First-principles data

Task: estimate the HSE06 with spin–orbit coupling result for n-type conduction in tetragonal scheelite BiVO4 (I4_1/a, No. 88).
Answer: thermoelectric power (TEP) at 600 K with doping of 1e+18 per cubic centimetre -752 μV K⁻¹, thermoelectric power (TEP) at 600 K with doping of 1e+19 per cubic centimetre -554 μV K⁻¹, thermoelectric power (TEP) at 600 K with doping of 1e+20 per cubic centimetre -356 μV K⁻¹ and thermoelectric power (TEP) at 600 K with doping of 1e+21 per cubic centimetre -162 μV K⁻¹